First-principles data

Task: estimate the rVV10 result for C2H6Cd (space group P21/c) (remark: doubtful).
Answer: orientationally averaged effective hole mass (harmonic average) 1.740 mₑ

Task: estimate the LAK result for vacancy-ordered double perovskite Rb2SeBr6.
Answer: orientationally averaged effective hole mass (harmonic average) 1.851 mₑ

Q: What does DFT-LDA give for MgCN2 (magnesium carbodiimide) (space group R-3m)?
A: The orientationally averaged effective hole mass (harmonic average) is 1.143 mₑ.

Q: What does GLLB-SC give for SrPb2Te2Se (space group Immm)?
A: The orientationally averaged effective hole mass (harmonic average) is 0.230 mₑ.